Calculated properties

Ru<sub>2</sub>SrGeP in I4mm | r²SCAN | spectral reflectance R(λ) at 450 nm 43 % | spectral reflectance R(λ) at 550 nm 39 % | spectral reflectance R(λ) at 633 nm 39 % | spectral reflectance R(λ) at 650 nm 39 %
AuCuNa<sub>4</sub>As<sub>2</sub> in C2/m | r²SCAN | absolute value of eQV_zz/h at the copper nucleus 40.2 MHz | highest nuclear quadrupole resonance frequency of copper 20.9 MHz | arsenic electric field gradient (V<sub>zz</sub>) 8.52 ×10²¹ V/m² | η of the EFG at As 0.10 | absolute value of eQV_zz/h at the arsenic nucleus 64.1 MHz | highest nuclear quadrupole resonance frequency of arsenic 32.1 MHz
KSb<sub>2</sub>Cl<sub>7</sub> in P-1 | r2SCAN+rVV10 shifted to the HSE06 gap | direct absorption onset at α = 1 μm⁻¹ 4.38 eV | computed absorption edge offset above E<sub>g</sub> 0.10 eV | direct absorption onset at α = 10 μm⁻¹ 4.55 eV | optical absorption coefficient for vertical transitions at a wavelength of 589 nm 0.00 per μm | photovoltaic efficiency limit of a 0.5 μm film from direct optical transitions 0.0 %
Ag<sub>5</sub>Mg<sub>7</sub>Sr in Imm2 | r²SCAN | C<sub>44</sub> 13.5 GPa | C<sub>55</sub> 13.1 GPa | C<sub>66</sub> 17.6 GPa
SnZn<sub>2</sub>Pt<sub>9</sub> in P4/mmm | r²SCAN | average partial charge on platinum by Bader partitioning -0.32 e | average partial charge on zinc by Bader partitioning 0.81 e | average partial charge on tin by Bader partitioning 1.24 e
C<sub>5</sub>H<sub>8</sub>N<sub>2</sub>O<sub>4</sub>S in P2<sub>1</sub>/c | r2SCAN+rVV10 | conduction-band effective mass at 4° from the c axis 9.8 m₀ | b-axis electron effective mass 20 m₀ | electron eff. mass (4° off the (100) normal) 29 m₀
Pt<sub>2</sub>AcSi<sub>2</sub> in P4/nmm | r²SCAN | spectral extent of optical hyperbolicity 0.00 eV | mean imaginary dielectric constant ε₂ due to interband transitions at wavelengths of 800 to 2500 nm 31
La3Nb2N5Se2 in I4/mmm | r²SCAN | average volume per atom 17.0 A^3/atom
Sr2MnF6 in P42/mnm | r2SCAN+U | magnetic moment per atom 0.56 μB per atom
W<sub>2</sub>BiSmO<sub>9</sub> in Pnma | r2SCAN shifted to the HSE06 gap | refractive index n (λ → ∞) 2.14 | high-frequency dielectric constant ε<sub>∞</sub> 4.57 | refractive index at 589 nm 2.20 | long-wavelength Δn 0.086 | birefringence at 589 nm 0.099 | Abbe number (ν<sub>d</sub>) 27
LaZrGe in I4/mmm | r²SCAN | ε<sub>2</sub>^inter(0.5 eV) 29 | ε<sub>2</sub>^inter(0.75 eV) 22 | ε<sub>2</sub>^inter(1 eV) 20 | ε<sub>2</sub>^inter(1.25 eV) 21 | ε<sub>2</sub>^inter(1.5 eV) 20 | ε<sub>2</sub>^inter(2 eV) 16
Th2Tl in I4/mcm | r²SCAN | Re ε<sub>r</sub> at 633 nm wavelength -11 | absorptive part ε<sub>2</sub> of the complex permittivity for 633 nm light 27
CoAgF<sub>4</sub> in P2<sub>1</sub>/c | r2SCAN+U | maximum local spin magnetic moment μ<sub>spin</sub> within a sphere 3.03 μ_B | average spin splitting in the highest 1 eV of occupied states 0.048 eV | mean spin-splitting energy over the first 1 eV of the unoccupied bands 0.033 eV | E(best non-AM order) − E(best AM order) 0.7 meV per magnetic atom
ScTiO3 in R-3 | r2SCAN+U | G-modulus 57.7 GPa | elastic modulus 158 GPa | Poisson's ratio σ 0.37 | calculated density 4.17 g cm⁻³ | modulus of hydrostatic compression 193 GPa | A<sub>U</sub> 1.6
Tl<sub>2</sub>Cs<sub>3</sub>I<sub>2</sub>Br<sub>5</sub> in I4/mmm | r2SCAN+rVV10 | reflectance dip wavelength 470 nm | reflectance at the dip minimum 8 %
ZnAg<sub>3</sub>Ba<sub>2</sub> in Fmmm | r²SCAN | E<sub>f</sub> -0.27 eV atom⁻¹
Ag<sub>2</sub>CeSrF<sub>8</sub> in Pmmm | r²SCAN | c-axis hole effective mass 8.5 m₀ | effective mass of holes in the b direction 11 m₀
In<sub>4</sub>Rh<sub>5</sub>Sc in P4/mmm | r²SCAN | ω<sub>p</sub> 3.69 eV | RMS Fermi velocity 3.81 ×10⁵ m/s | bulk resistivity × electron mean free path 17.1 ×10⁻¹⁶ Ω m² | lowest Drude plasma frequency 2.90 eV | largest principal plasma frequency 4.03 eV | ρ × λ (best axis) 13.3 ×10⁻¹⁶ Ω m²
BeRb<sub>2</sub>O<sub>2</sub> in P2<sub>1</sub>/c | r²SCAN | distance to the convex hull 0.0 meV atom⁻¹ | cohesive energy E<sub>c</sub> 4.15 eV atom⁻¹ | calculated density 3.86 g cm⁻³
Na6(SO4)2IF in Fm-3m | r²SCAN | 3p-projected electron count per S site in the occupied bands 1.2 | centre of gravity of the occupied S 3p states with respect to the top of the valence band -5.76 eV | 5p-projected electron count per I site in the occupied bands 5.7 | centre of gravity of the occupied I 5p states with respect to the top of the valence band -0.75 eV | 2p-projected electron count per O site in the occupied bands 5.0 | centre of gravity of the occupied O 2p states with respect to the top of the valence band -2.40 eV
Ni<sub>3</sub>As<sub>2</sub>Se<sub>2</sub> in C2/m | r²SCAN | 4p-projected electron count per Se site in the occupied bands 4.4 | Se 4p-band center vs. E<sub>F</sub> (occupied states) -4.30 eV
ULi<sub>2</sub>O<sub>4</sub> in Pnma | r²SCAN | C<sub>44</sub> 61.4 GPa | C<sub>55</sub> 25.6 GPa | C<sub>66</sub> 34.7 GPa
Zn<sub>2</sub>BiCsBr<sub>8</sub> in R-3 | HSE | computed band-gap energy 3.62 eV
Tl2InUI6 in R3 | r2SCAN+U | electron effective mass m<sub>n</sub>* (density of states) 1.7 m₀ | CB effective density of states at 300 K 5.4e+19 cm^-3 | energy offset of the next same-spin conduction band 0.11 eV | opposite-spin CB edge relative to the overall CB minimum 0.37 eV | effective mass of holes 4.8 m₀ | hole DOS mass m<sub>dh</sub> 1.8 m₀
V<sub>3</sub>LiI<sub>8</sub> in R-3m | r2SCAN+U+rVV10 | V 3d partial density of states at the Fermi level per eV per V atom 1.33 | I 5p partial density of states at the Fermi level per eV per I atom 0.22
Ta<sub>2</sub>CuO<sub>6</sub> in P-1 | r2SCAN+U | E<sub>f</sub> -2.61 eV atom⁻¹
HgTlI in P4/nmm | r2SCAN+rVV10 | computed minimum direct band gap with spin-orbit coupling 1.35 eV
AlRu<sub>2</sub>La<sub>2</sub> in C2/c | r²SCAN | C<sub>11</sub> 140 GPa | C<sub>12</sub> 59.8 GPa | C<sub>13</sub> 82.9 GPa | C<sub>22</sub> 85.4 GPa | C<sub>23</sub> 73.9 GPa | C<sub>33</sub> 164 GPa
PdNiMg<sub>2</sub> in P4/mmm | r²SCAN | ε<sub>2</sub>^inter(0.5 eV) 54 | ε<sub>2</sub>^inter(0.75 eV) 31 | ε<sub>2</sub>^inter(1 eV) 21 | ε<sub>2</sub>^inter(1.25 eV) 16 | ε<sub>2</sub>^inter(1.5 eV) 13 | ε<sub>2</sub>^inter(2 eV) 11
GeSeF in C2/m | r2SCAN+rVV10 | C<sub>11</sub> 26.5 GPa | C<sub>12</sub> 3.7 GPa | C<sub>13</sub> 4.6 GPa | C<sub>22</sub> 108 GPa | C<sub>23</sub> 11.6 GPa | C<sub>33</sub> 20.4 GPa
InMnY<sub>2</sub>C in P4/mmm | r²SCAN | average partial charge on yttrium by Bader partitioning 1.63 e | average partial charge on manganese by Bader partitioning 0.41 e | average partial charge on indium by Bader partitioning -1.61 e | average partial charge on carbon by Bader partitioning -2.06 e
Ga<sub>2</sub>Ca<sub>4</sub>N in I4<sub>1</sub>/amd | r²SCAN | 4s-projected electron count per Ga site in the occupied bands 1.5 | Ga 4s-band center vs. E<sub>F</sub> (occupied states) -5.60 eV | 4p-projected electron count per Ga site in the occupied bands 3.0 | Ga 4p-band center vs. E<sub>F</sub> (occupied states) -1.18 eV | 2p-projected electron count per N site in the occupied bands 4.9 | N 2p-band center vs. E<sub>F</sub> (occupied states) -2.29 eV